{"compound": "Cu4AlGa3Se2Te6", "space_group": "P1", "method": "sX-LDA", "remark": "doubtful: it includes the strain energy of another functional's geometry", "excess enthalpy over a mechanical mixture of Cm Cu2Ga2SeTe3 and Cm Cu2Al2SeTe3 [meV per atom]": 1.021}